With DFT-r2SCAN, we obtain for TaRuIrSi [Cmc21] a mass per unit volume of 14.36 g cm⁻³, an atomisation energy per atom of 7.17 eV per atom and a N(EF) of 0.385 per eV per atom.
With r²SCAN+U, we obtain for Na3VNF5 [P-1] a mass per unit volume of 2.76 g cm⁻³ and an energy relative to competing phases of 65 meV per atom.
With DFT-PBE, we obtain for half-Heusler TaPtGa a mass per unit volume of 13.30 g cm⁻³, an energy relative to competing phases of -41 meV per atom and an atomisation energy per atom of 6.01 eV per atom.
Calculations on TiMnPd2 [I4/mmm, #139] with DFT-r2SCAN yield a mass per unit volume of 8.72 g cm⁻³, an energy relative to competing phases of 17 meV per atom, an atomisation energy per atom of 4.56 eV per atom and a N(EF) of 0.41 per eV per atom.
Calculations on NaSnN [P63mc, #186] with DFT-r2SCAN yield a mass per unit volume of 4.94 g cm⁻³, an energy relative to competing phases of 1 meV per atom and an atomisation energy per atom of 3.22 eV per atom.
With DFT-r2SCAN, we obtain for Ba4SnS5 [R-3m, #166] a mass per unit volume of 4.37 g cm⁻³, an energy relative to competing phases of 68 meV per atom and an atomisation energy per atom of 4.61 eV per atom.
Calculations on Heusler CuAuZn2 [Fm-3m] with DFT-PBE yield a mass per unit volume of 11.04 g cm⁻³, an energy relative to competing phases of 9 meV per atom, an atomisation energy per atom of 2.34 eV per atom and a N(EF) of 0.25 per eV per atom.
Calculations on CsCl-type YTl [Pm-3m, #221] with DFT-r2SCAN yield a mass per unit volume of 9.00 g cm⁻³, an energy relative to competing phases of 30 meV per atom, an atomisation energy per atom of 3.56 eV per atom and a N(EF) of 0.69 per eV per atom.
Calculations on copper pyrophosphate (Cu2P2O7) [C2/m, #12] with DFT-r2SCAN yield a mass per unit volume of 3.05 g cm⁻³ and an atomisation energy per atom of 4.88 eV per atom. Experimentally, Cu2P2O7 (C2/c) has a density of 4.15 g/cm³.
With r²SCAN+rVV10, we obtain for CsTiBr3 [Pm-3m] a mass per unit volume of 4.52 g cm⁻³ and an atomisation energy per atom of 3.65 eV per atom.
Calculations on Ag4CoO4 [P42/nmc, #137] with DFT-r2SCAN yield a mass per unit volume of 5.14 g cm⁻³, an atomisation energy per atom of 3.33 eV per atom and a N(EF) of 0.25 per eV per atom.
Calculations on HgZnS2 [I-42d] with DFT-r2SCAN yield a mass per unit volume of 6.10 g cm⁻³, an energy relative to competing phases of 22 meV per atom and an atomisation energy per atom of 2.53 eV per atom.
Calculations on Rb2PaTaSe6 [P63mc] with DFT-r2SCAN yield a mass per unit volume of 5.54 g cm⁻³, an energy relative to competing phases of 43 meV per atom and an atomisation energy per atom of 4.42 eV per atom.
With DFT-PBE, we obtain for ScFe2 [Fd-3m] a mass per unit volume of 6.19 g cm⁻³, an energy relative to competing phases of -115 meV per atom, an atomisation energy per atom of 4.93 eV per atom and a N(EF) of 0.78 per eV per atom.
With r²SCAN+rVV10, we obtain for sodium lanthanum titanate (NaLaTi2O6) [R32, #155] a mass per unit volume of 5.14 g cm⁻³, an energy relative to competing phases of -5 meV per atom and an atomisation energy per atom of 6.60 eV per atom.
With DFT-r2SCAN, we obtain for ReC4N3 [R-3c, #167] a mass per unit volume of 5.75 g cm⁻³, an energy relative to competing phases of 976 meV per atom, an atomisation energy per atom of 5.59 eV per atom and a N(EF) of 0.03 per eV per atom.
With DFT-r2SCAN, we obtain for Sm2O3 [P-3m1] a mass per unit volume of 7.86 g cm⁻³ and an energy relative to competing phases of 17 meV per atom. Measurements on Sm2O3 (phase not stated) find a density of 7.11 g/cm³.
Calculations on RbPd2Bi [R-3m] with DFT-r2SCAN yield a mass per unit volume of 7.13 g cm⁻³, an atomisation energy per atom of 3.08 eV per atom and a N(EF) of 0.67 per eV per atom.
Calculations on LiZn2AlS4 [Pmn21, #31] with DFT-r2SCAN yield a mass per unit volume of 3.09 g cm⁻³, an energy relative to competing phases of 5 meV per atom and an atomisation energy per atom of 3.71 eV per atom.
With r²SCAN+U, we obtain for LiCo6O7 [P1] a mass per unit volume of 4.87 g cm⁻³ and an energy relative to competing phases of 64 meV per atom.
With DFT-PBE, we obtain for Zr4Ti2Zn9Al3 [R-3m, #166] a mass per unit volume of 6.33 g cm⁻³, an energy relative to competing phases of 16 meV per atom, an atomisation energy per atom of 3.42 eV per atom and a N(EF) of 0.75 per eV per atom.
With r²SCAN+D4, we obtain for N2S4O2 [P-1, #2] a mass per unit volume of 2.11 g cm⁻³ and an energy relative to competing phases of 299 meV per atom.
Calculations on Ba12Cr10O25(BO3)2 [R3, #146] with r²SCAN+U yield a mass per unit volume of 5.55 g cm⁻³ and an energy relative to competing phases of 28 meV per atom.
Calculations on CsNiPd4As3 [Cmcm] with DFT-r2SCAN yield a mass per unit volume of 8.29 g cm⁻³, an energy relative to competing phases of 47 meV per atom, an atomisation energy per atom of 3.78 eV per atom and a N(EF) of 0.53 per eV per atom.
Calculations on CePt2Si [Cmcm] with DFT-r2SCAN yield a mass per unit volume of 11.89 g cm⁻³, an energy relative to competing phases of -28 meV per atom, an atomisation energy per atom of 6.20 eV per atom and a N(EF) of 0.73 per eV per atom.
With DFT-r2SCAN, we obtain for SmMn6Ge6 [P6/mmm, #191] a mass per unit volume of 7.92 g cm⁻³, an energy relative to competing phases of 64 meV per atom and a N(EF) of 0.29 per eV per atom.
Calculations on HfAuAl [R3m] with DFT-r2SCAN yield a mass per unit volume of 11.46 g cm⁻³, an atomisation energy per atom of 4.94 eV per atom and a N(EF) of 0.38 per eV per atom.
Calculations on Hf3Re2Si3C [P63/mcm, #193] with DFT-r2SCAN yield a mass per unit volume of 12.76 g cm⁻³, an energy relative to competing phases of 133 meV per atom, an atomisation energy per atom of 6.89 eV per atom and a N(EF) of 0.40 per eV per atom.
Calculations on LiFePdF6 [P312, #149] with r²SCAN+U yield a mass per unit volume of 4.38 g cm⁻³ and an energy relative to competing phases of 57 meV per atom.
With DFT-r2SCAN, we obtain for LaGd2Pt2 [R-3, #148] a mass per unit volume of 10.89 g cm⁻³, an energy relative to competing phases of 35 meV per atom, an atomisation energy per atom of 5.70 eV per atom and a N(EF) of 0.72 per eV per atom.
Calculations on BaNi2Ga2 [Cmcm, #63] with r²SCAN+rVV10 yield a mass per unit volume of 6.39 g cm⁻³, an energy relative to competing phases of 71 meV per atom, an atomisation energy per atom of 3.97 eV per atom and a N(EF) of 0.74 per eV per atom.
Calculations on Li2Ni3MnO8 [R-3m] with DFT-r2SCAN yield a mass per unit volume of 4.74 g cm⁻³, an energy relative to competing phases of 18 meV per atom, an atomisation energy per atom of 4.64 eV per atom and a N(EF) of 0.30 per eV per atom.